Calculated properties

| formula | symmetry | theory | remark | average electron effective mass [mₑ] |
|---|---|---|---|---|
| In4AlP3As2 | R3m | DFT (PBE) | doubtful: the gap is so narrow that the bands may be inverted | 0.03 |
| CsKGe2I6 | R3m | DFT (r2SCAN) | - | 0.32 |